{"compound": "m-zirconium(IV) oxide", "system": "N at an interstitial site (N_i), total magnetic moment 0 μB for q = +5 and 1 μB for q = +4, metastable configuration at q = +5", "method": "DFT-HSE06", "remark": "a lower electronic state was found; one charge is never the lowest (negative U); an unsure charge correction; such energies were too low in their lab check", "vertical optical emission energy, conduction band to defect, charge +5 before capture [eV]": 3.28}
{"compound": "hafnium zirconate", "space_group": "Pc, No. 7", "system": "C-Ti pair (C_O–Ti_Hf), polar orthorhombic phase, Hf and Zr in alternate (001) planes, charge +1, spin 1/2, on the O site with 2 Hf and 1 Zr at a mean 2.11 Å, about C1 symmetry, nucleus: Ti with 6 O at 1.96 to 2.33 Å and 1 C at 2.02 Å, part of the defect, 2.02 Å from the atom with the most spin", "method": "DD-PBE0 on HSE06 geometries", "remark": "this charge is never the stable one", "integrated spin magnetization in the atom's Voronoi volume [electrons]": -0.040}